First-principles data

| Formula | Symmetry | Theory | Result | expt. |
|---|---|---|---|---|
| Hf7Mo | No. 123 | r²SCAN | volumetric mass density 13.01 g cm⁻³; mean nearest-neighbour (NN) spacing 3.017 angstrom; cell length a 3.282 angstrom; c 15.95 angstrom; average first-shell bond length around the Hf site 3.158 angstrom | - |
| CuAgIn2S3Te | No. 8 | HSE06 | volumetric mass density 5.185 g cm⁻³; mean nearest-neighbour (NN) spacing 2.440 angstrom; cell length a 8.152 angstrom; b 8.343 angstrom; c 7.110 angstrom; cell angle beta (conventional cell) 124.1 degrees | - |
| MgPd2Si2 | No. 63 | r²SCAN | volumetric mass density 5.970 g cm⁻³; mean nearest-neighbour (NN) spacing 2.502 angstrom; cell length a 6.923 angstrom; b 5.504 angstrom; c 8.563 angstrom; mean Pd-site bond distance (CN = 4) 2.446 angstrom | - |
| HfMoSe3Te | No. 156 | rVV10 | volumetric mass density 7.176 g cm⁻³; mean nearest-neighbour (NN) spacing 2.676 angstrom; cell length a 3.659 angstrom; c 12.75 angstrom; mean Mo-site bond distance (CN = 6) 2.707 angstrom | - |
| InAl3PBi3 | No. 25 | r²SCAN | volumetric mass density 5.910 g cm⁻³; mean nearest-neighbour (NN) spacing 2.608 angstrom; cell length a 4.380 angstrom; b 8.843 angstrom; c 6.194 angstrom | - |
| Cd4ZnS4Te | No. 44 | PBEsol | volumetric mass density 5.068 g cm⁻³; mean nearest-neighbour (NN) spacing 2.508 angstrom; cell length a 4.154 angstrom; b 4.155 angstrom; c 29.27 angstrom; mean Zn-site bond distance (CN = 4) 2.379 angstrom | - |
| CaO2 | No. 205 | HSE06 | volumetric mass density 2.991 g cm⁻³; mean nearest-neighbour (NN) spacing 1.772 angstrom; cell length a 5.429 angstrom; mean Ca-site bond distance (CN = 6) 2.367 angstrom | CaO2 (I4/mmm): density = 3.23 g/cm³ |
| CaNiSi2 | No. 65 | r²SCAN | volumetric mass density 3.850 g cm⁻³; mean nearest-neighbour (NN) spacing 2.480 angstrom; cell length a 3.923 angstrom; b 16.66 angstrom; c 4.089 angstrom; smallest separation between any nickel atom and another atom 2.273 angstrom | - |